First-principles data

| Formula | Case | Functional | Remark | Minimum Si–N bond length [Å] | Maximum Si–N bond length [Å] | d(Si–Cl_ads) [Å] |
|---|---|---|---|---|---|---|
| bare (0001) face of beta-Si3N4 | surface Si atom (bonded to 3 N, and to Cl of the adsorbate; 0.3 Å below the adsorbate-free surface's top heavy atom) beside the adsorbed product of the step SiCl3* → SiCl2* + Cl* (earlier: Si2Cl6 dissociates at its bond to SiCl3; SiCl3 = trichlorosilyl), at a coverage of 0.67/nm² | r2SCAN+rVV10 | the surface is metastable, as it has a lower form; the product may have lower forms | 1.60 | 1.79 | 2.17 |